Calculated properties

Q: What does r²SCAN ΔSCF on r²SCAN+rVV10 geometries give for a surface Rh atom (bonded to 9 Rh, and to C and Ga of the adsorbate; 0.2 Å above the adsorbate-free surface's top heavy atom) beside reacted GaMe3 (split into CH3Ga (on Rh) and 2 × CH3 (on Rh)) on pristine rhodium (111) substrate (adsorbed at a surface density of 1.01 × 10¹⁴ per cm²) (remark: its lab check passed, but had no case like this; other products may be lower)?
A: The Rh 3d5/2 binding energy (referenced to the Fermi level, calibrated to one measured line) is 307.13 eV, the ΔEB(Rh 3d5/2) relative to the substrate line is -0.09 eV, the Rh 3d5/2 BE shift from the substrate line (initial-state part only) is -0.32 eV and the core-hole screening contribution to the Rh 3d5/2 BE shift relative to the substrate signal is 0.23 eV.